When a free-standing HfO2 slab (parent phase: tetragonal P42/nmc, orientation: (100), cation layers: 8) (hkl for a 3.6 × 3.6 × 5.2 Å cell, 3 O_ads (peroxo) per 37 Å² cell per side) is calculated with r2SCAN+rVV10 (remark: not checked against measurements; it may have no barrier to the lower form; only metastable), the avg. cation Bader charge, cation layer no. 1 from higher-vacuum-level surface is 2.61 e, the avg. cation Bader charge, cation layer no. 2 from higher-vacuum-level surface is 2.68 e, the avg. cation Bader charge, cation layer no. 3 from higher-vacuum-level surface is 2.68 e, the avg. cation Bader charge, cation layer no. 4 from higher-vacuum-level surface is 2.68 e, the avg. cation Bader charge, cation layer no. 5 from higher-vacuum-level surface is 2.68 e and the avg. cation Bader charge, cation layer no. 6 from higher-vacuum-level surface is 2.68 e.